Calculated properties

At the hybrid DFT (HSE06) level, a Ge dangling bond bonded to two Si atoms and one Ge atom near the interface between SiO2 and fully relaxed Si0.25Ge0.75(001) (1.4 Å into the Si0.25Ge0.75 from interface 1) (remark: one site in one model; this method failed its lab check on Si and SiC) shows a defect level above the Si0.25Ge0.75 VBM for a change of charge from 0 to -1 with atoms frozen in the initial-state geometry of 0.89 eV, an E(q = -1, geometry of q = 0) − E(q = -1, relaxed geometry) of 0.38 eV, a defect level above the Si0.25Ge0.75 VBM for a change of charge from -1 to 0 with atoms frozen in the initial-state geometry of 0.06 eV, an E(q = 0, geometry of q = -1) − E(q = 0, relaxed geometry) of 0.45 eV and a ΔQ (0/-1) of 4.6 amu^½ Å.